First-principles data

[DFT-r2SCAN] orthorhombic Ti3VSi2 (titanium vanadium silicide) (Cmmm, no. 65): enthalpy of formation = -0.56 eV/atom
[DFT-HSE06] K4SSe (P4/mmm): computed band gap = 3.12 eV
[DFT-r2SCAN] rock-salt indium(II) selenide, ε_[001] = +3%, uniaxial: lowest zone-center optical phonon frequency (negative if imaginary) = 42.09 cm-1
[BEEF-vdW] cubic Ca3InO (calcium indium oxide) (Pm-3m, no. 221) (remark: without LO-TO splitting): maximum zone-center phonon frequency (no LO-TO splitting) = 255 cm-1
[DFT-HSE06] tetragonal CaSiN2 (calcium silicon nitride) (I-42d, no. 122): lowest zone-center optical phonon frequency (negative if imaginary) = 149.4 cm-1
[DFT-HSE06] NdTeF (Cmme): computed band gap = 0.66 eV
[r²SCAN-L] rhombohedral Ti3MoC4 (titanium molybdenum carbide) (R-3m, no. 166): computed band gap = 0.00 eV
[r²SCAN+SOC] rhombohedral ordered Mg0.2Cd0.2Hg0.6S (R3m, no. 160) (remark: doubtful: it includes the strain energy of another functional's geometry): enthalpy of formation = -0.64 eV/atom